| compound | system | theory | remark | result |
|---|---|---|---|---|
| 5-atom indium cluster on the bare (110) surface of rutile TiO₂ | lowest-energy structure found, unreacted with the surface | rev-vdW-DF2 | the same calculation in r2SCAN+rVV10 missed its lab check; a larger cell may hold a lower, longer shape; the program warned about an electronic state; depends on the slab's thickness | energy to detach one atom as an isolated adatom -0.62 eV |
| indium gallium oxide (amorphous, 1 In per 2 Ga) | O atom (bonded to 2 In and 2 Ga; 3.81 Å from the defect) at interstitial H (charge -1; as a hydroxyl; nearest metals Ga at 2.4 Å, In at 2.8 Å, Ga at 2.9 Å, Ga at 3.1 Å and Ga at 3.4 Å) | DFT-r2SCAN | not checked against measurements; a learned potential made the glass; metals trap two of the electrons, and in HSE06 such forms are almost never as stable as charge +1; without the cell's charged background, about 0.2 eV higher per unit of positive charge; with the core hole its sign may differ | initial-state O 1s binding-energy shift (relative to its element's mean in the defect-free film) 0.22 eV; initial-state O 1s binding-energy shift (relative to the same atom without the defect) 0.04 eV |
| SiO₂(101) (α-cristobalite, 4.9 single silanols/nm²) | band of the antisymmetric Si-O stretch of O bonded to two Si (one mode per cell) at the reacting site before the step O-SiMe3* + SiH2Cl2 → O-SiH2Cl* + SiMe3Cl (earlier: SiMe3(NMe2) binds at O-H and loses NMe2 as HNMe2), cell covering 1.6 square nanometres | rev-vdW-DF2 | - | mean length of the stretching bonds 1.640 Å |
| Pca2₁ Hf₀.₅Zr₀.₅O₂ with 3.12% Sc on cation sites and 1.56% F on anion sites | zero pressure, one Zr₁₆Hf₁₅ScO₆₃F SQS | HSE06 on r2SCAN+rVV10 geometries | not checked against measurements | calculated band gap (counting any defect levels) 5.7 eV |